First-principles data

[r2SCAN+rVV10] amorphous SiO2 with 4.1 OH per nm², etch step (*O)3SiF + HF(g) → (*O)2SiF2 + *OH (HF breaking the Si-O back bond, with a neighbouring group of the surface as the proton's relay), at a site where one Si atom starts bonded to F at 1.58, O at 1.60, O at 1.61, O at 1.63 Å, 1.45 nm² cell (remark: one patch of a glass that a learned potential made; one site of one small amorphous model; the reference surface relaxed to a lower form; the surface is metastable, as it has a lower form): Bader charge of the reacting Si atom at the transition state = 3.37 e, Bader charge of the reacting F atom at the transition state = -0.86 e